Simulation summary

| Crystal | Symmetry | Case | Theory | Remark | Computed smallest direct gap [eV] |
|---|---|---|---|---|---|
| hexagonal BiLiNa₂ | P6₃/mmc | - | WC | doubtful: the gap is so narrow that the bands may be crossed or inverted | 0.067 |
| Hg3S2Se | Imm2 | on the lattice of Cd3S2Se | HISS | - | 0.566 |
| Ag2O3 | Fdd2 | - | PBE0 | - | 2.645 |
| CdZn4S3Te2 | R3m | +1.5% biaxial strain in the (11-20) plane | vdW-DF-C09 | - | 0.271 |